Q: What does r²SCAN give for Li3SrNbN3 (space group No. 148)?
A: The effective mass of electrons is 2.70 m_0.

Task: estimate the r²SCAN result for Co3NiSi4 (space group No. 146).
Answer: nearest-neighbour bond length d(Co–Si) 2.29 angstrom and nearest-neighbour bond length d(Ni–Si) 2.33 angstrom

Q: What does r²SCAN give for PdF4 (space group P2/c)?
A: The r2SCAN gap without SOC is 1.34 eV.

Task: estimate the r²SCAN result for HoCuW2O8 (space group No. 13).
Answer: bulk modulus B 86.8 GPa

Q: What does r2SCAN+U shifted to the HSE06 gap give for Sr2NiWO6 (space group I4/m)?
A: The long-wavelength index of refraction is 2.13, the electronic dielectric constant is 4.53, the refractive index at 589 nm is 2.19, the birefringence in the long-wavelength limit is 0.004, the birefringence at a wavelength of 589 nm is 0.003 and the reciprocal dispersive power is 24.

Q: What does r²SCAN give for LaGa3Ge (space group No. 63)?
A: The magnitude of e²qQ/h at the Ge site is 38.7 MHz and the Ge NQR frequency ν_NQR (highest line) is 5.94 MHz.

Q: What does r²SCAN give for CaRh2SiP (space group No. 107)?
A: The interband ε_2 at 0.5 eV is 43, the interband ε_2 at 0.75 eV is 39, the interband ε_2 at 1 eV is 28, the interband ε_2 at 1.25 eV is 16, the interband ε_2 at 1.5 eV is 17 and the interband ε_2 at 2 eV is 17.

Task: estimate the r²SCAN result for PbZn(SeO4)2 (space group No. 148).
Answer: m_h (∥ ab) 5.7 m_0 and m_h* (∥ c) 4.0 m_0

Task: estimate the r2SCAN+rVV10 result for GdI3·9H2O (space group No. 59).
Answer: magnetic polarization J 0.21 T

Q: What does r²SCAN give for Ba2NF (space group No. 141)?
A: The effective mass of electrons is 0.47 m_0.

Q: What does r2SCAN+rVV10 shifted to the HSE06 gap give for Sb2OTe2 (space group No. 12)?
A: The calculated E_onset − E_g is 0.16 eV, the direct absorption onset at α = 10 μm⁻¹ is 1.79 eV, the direct optical absorption coefficient α at λ = 589 nm is 31 per μm and the ideal solar cell efficiency η (thickness L = 0.5 μm, direct absorption) is 9.0 %.

Task: estimate the r²SCAN result for HfGa3Al2 (space group No. 65).
Answer: total DOS at the Fermi energy calculated with SOC 0.40 per eV per atom